crystal; symmetry; case; functional; result
magnesium fluoride (MgF₂); Imma, No. 74; Bi dopant on a Mg site, 1 out of 8; MACE-MPA-0 (machine-learned potential); ΔE_sub 4.44 eV
sodium hydride (NaH); Fm3̄m, No. 225; -; hybrid DFT (HSE06); calculated bandgap energy 4.90 eV